We ran DD-RSH-CAM on Au on Mg's site in rutile MgF2 (P42/mnm) and found that its shortest Au–F bond length, q = +2 is 1.87 Å, its Au dopant offset from the lattice site at q = +2 is 0.01 Å, its shortest Au–F bond length, q = +1 is 2.05 Å, its Au dopant offset from the lattice site at q = +1 is 0.00 Å, its shortest Au–F bond length, q = 0 is 2.09 Å and its Au dopant offset from the lattice site at q = 0 is 0.00 Å.